First-principles data

monoclinic TiPdSe₂ [C2/m, monoclinic] | r2SCAN+rVV10 | electron effective mass along b 0.98 m_0 | m_e* at 18° from c 1.3 m_0 | effective mass of conduction electrons along a direction inclined 18° to the reciprocal lattice vector a* 2.9 m_0
monoclinic TlGaSe₂O₈ [C2/m, monoclinic] | r²SCAN | electron effective mass along b 0.41 m_0 | electron mass 2° off the [101̄] direction 0.64 m_0 | electron mass 2° off the [101] direction 0.80 m_0
monoclinic Ga₂Mn₃Br₈ [C2/m, monoclinic] | r2SCAN+U+rVV10 | electron mass 18° off the [101] direction 0.87 m_0 | electron effective mass along b 1.6 m_0 | electron mass 25° off the [101̄] direction 3.6 m_0
CdInCrO4 [Imma] | r2SCAN+U | electron effective mass along b 0.30 m_0 | electron effective mass along the c axis 0.31 m_0 | a-axis electron effective mass 0.34 m_0